{"compound": "O2SnV", "space_group": "C2/m", "method": "r2SCAN+U", "n(Sn 5s) per atom summed over filled states": 1.5, "tin 5s band centre (filled states only, Fermi level at zero) [eV]": -6.65, "n(Sn 5p) per atom summed over filled states": 1.8, "tin 5p band centre (filled states only, Fermi level at zero) [eV]": -4.65, "n(V 3d) per atom summed over filled states": 3.1, "vanadium 3d band centre (filled states only, Fermi level at zero) [eV]": -2.87}
{"compound": "Mg5Ag6Al", "space_group": "Immm", "method": "DFT-r2SCAN", "R at λ = 450 nm [%]": 78, "R at λ = 550 nm [%]": 70, "R at λ = 633 nm [%]": 61, "R at λ = 650 nm [%]": 59}
{"compound": "IrRh3Y4", "space_group": "P4/mmm", "method": "DFT-r2SCAN", "absorptive part of the interband relative permittivity at 3 eV": 8.1, "absorptive part of the interband relative permittivity at 5 eV": 10}
{"compound": "In3LaMg", "space_group": "I-4m2", "method": "DFT-r2SCAN", "average interband dielectric loss factor ε″ over the 800–2500 nm band": 32}